r2SCAN+rVV10 predicts that Ni₂PdS₄ (space group Imma) has a plasma frequency along a of 2.36 eV, a plasma frequency along b of 2.68 eV, a plasma frequency along c of 2.51 eV and a highest plasma frequency of any direction of 2.68 eV.

r2SCAN+rVV10 gives ZrBi₂ (space group Pnnm) a plasma frequency along a of 1.22 eV, a plasma frequency along b of 1.81 eV, a plasma frequency along c of 1.50 eV and a highest plasma frequency of any direction of 1.81 eV.

r2SCAN+rVV10 gives LiZr₃Te₆ (space group P3̄1m) a plasma frequency along a of 3.12 eV, a plasma frequency along b of 3.12 eV, a plasma frequency along c of 1.14 eV and a highest plasma frequency of any direction of 3.12 eV.

r2SCAN+rVV10 predicts that Ti₃Se₂S₄ (space group P3m1) has a plasma frequency along a of 1.53 eV, a plasma frequency along b of 1.53 eV, a plasma frequency along c of 0.36 eV and a highest plasma frequency of any direction of 1.53 eV.

r2SCAN predicts that Rb₂Ta₁₅O₃₂ (space group R3̄) has a plasma frequency along a of 0.47 eV, a plasma frequency along b of 0.47 eV and a plasma frequency along c of 0.05 eV.

r2SCAN+rVV10 predicts that Pd₃Bi₂S₂ (space group I2₁3) has a plasma frequency along a of 3.45 eV, a plasma frequency along b of 3.45 eV, a plasma frequency along c of 3.45 eV and a highest plasma frequency of any direction of 3.45 eV.

r2SCAN+rVV10 predicts that BaAg₆Ge₂ (space group P4/mmm) has a plasma frequency along a of 4.97 eV, a plasma frequency along b of 4.97 eV, a plasma frequency along c of 5.34 eV and a highest plasma frequency of any direction of 5.34 eV.

r2SCAN+rVV10 predicts that RbHfSe₂ (space group P3̄m1) has a plasma frequency along a of 4.13 eV, a plasma frequency along b of 4.13 eV, a plasma frequency along c of 1.64 eV and a highest plasma frequency of any direction of 4.13 eV.